{"formula": "Hg4GaVO8", "sg": "F222", "case": "+3.6% shear strain between [001] and [010]", "xc": "vdW-DF-C09", "remark": "doubtful: the differences between the cells may be largely numerical noise or rounding", "harmonic average of the effective mass of holes over crystal directions [m₀]": 2.570}